First-principles data

- a-InGaO (In:Ga = 3:1), O atom (of a hydroxyl; neighbours In at 2.13 Å (which has 6 O), Ga at 2.20 Å (5 O), In at 2.25 Å (6 O); H at 0.974 Å; 0.97 Å from the defect) at interstitial H (charge +1; as a hydroxyl; nearest metals Ga at 2.2 Å, In at 2.6 Å, In at 2.6 Å, In at 2.7 Å and In at 2.7 Å), convolved with a 1 eV broadening function, energies calibrated on the observed peak of ZnO: r2SCAN with a full core hole (remark: such values missed their lab check; a learned potential made the glass) O K-edge XAS peak position (5th of 5 peaks) 544.8 eV